Computed values

r2SCAN gives the (20-25)[1-210] symmetric tilt GB in hcp Ru a minimum Ru-Ru distance of 2.51 Å.